crystal  symmetry  functional  result  expt.
TaNb2AuC2S  R3m  r2SCAN  α_V/3 at 300 K (r2SCAN, full QHA) 8.2 ppm/°C; fraction of the positive contribution to thermal expansion canceled by modes with negative Grüneisen parameters at 300 K (r2SCAN) 0.00 %; lowest principal thermal expansivity at 300 K from r²SCAN 5.9 ppm/°C; largest principal value of the r²SCAN thermal expansion tensor at 300 K 8.7 ppm/°C  -
MgNbIrZn  F-43m  r2SCAN  α_V/3 at 300 K (r2SCAN, full QHA) 9.8 ppm/°C; fraction of the positive contribution to thermal expansion canceled by modes with negative Grüneisen parameters at 300 K (r2SCAN) 0.00 %  -
LiFe7Co16Sn7P  F-43m  r2SCAN  α_V/3 at 300 K (r2SCAN, full QHA) 11.0 ppm/°C; fraction of the positive contribution to thermal expansion canceled by modes with negative Grüneisen parameters at 300 K (r2SCAN) 0.00 %  -
LaRuOsSi2  I-4m2  r2SCAN  α_V/3 at 300 K (r2SCAN, full QHA) 7.5 ppm/°C; fraction of the positive contribution to thermal expansion canceled by modes with negative Grüneisen parameters at 300 K (r2SCAN) 0.00 %; lowest principal thermal expansivity at 300 K from r²SCAN 4.7 ppm/°C; largest principal value of the r²SCAN thermal expansion tensor at 300 K 12.0 ppm/°C  -
sodium metagermanate (Na2GeO3)  Cmc21  r2SCAN  α_V/3 at 300 K (r2SCAN, full QHA) 17.5 ppm/°C; fraction of the positive contribution to thermal expansion canceled by modes with negative Grüneisen parameters at 300 K (r2SCAN) 4 %  -
actinium aluminum chromium oxide Ac4Al3CrO12  Im-3m  r2SCAN  α_V/3 at 300 K (r2SCAN, full QHA) 9.7 ppm/°C; fraction of the positive contribution to thermal expansion canceled by modes with negative Grüneisen parameters at 300 K (r2SCAN) 0.00 %  -
PdHf8Ge4Te8  R-3m  r2SCAN  α_V/3 at 300 K (r2SCAN, full QHA) 12.4 ppm/°C; fraction of the positive contribution to thermal expansion canceled by modes with negative Grüneisen parameters at 300 K (r2SCAN) 0.00 %  -
Sc2Os  I4/mmm  r2SCAN  α_V/3 at 300 K (r2SCAN, full QHA) 7.5 ppm/°C; fraction of the positive contribution to thermal expansion canceled by modes with negative Grüneisen parameters at 300 K (r2SCAN) 3 %; lowest principal thermal expansivity at 300 K from r²SCAN 4.4 ppm/°C; largest principal value of the r²SCAN thermal expansion tensor at 300 K 12.9 ppm/°C  -
SrHfO3  Pnma  r2SCAN  α_V/3 at 300 K (r2SCAN, full QHA) 8.1 ppm/°C; fraction of the positive contribution to thermal expansion canceled by modes with negative Grüneisen parameters at 300 K (r2SCAN) 0.00 %  linear thermal expansion coefficient 11.3 10⁻⁶/K (mean coefficient, undoped, dilatometry and HT-XRD)